| formula | case | theory | remark | reaction barrier from the adsorbed state [eV] | TS energy relative to separated reactants [eV] |
|---|---|---|---|---|---|
| TiN (100), bare | reaction Hf(OiPr)4 → C12H27HfO4* + H* (by C-H scission, on the surface's metal atoms; Hf(OiPr)4 = tetraisopropoxohafnium), 1.78 nm² supercell | RPBE//r2SCAN+rVV10 | r2SCAN+rVV10 missed its lab check on barriers | 2.02 | 2.38 |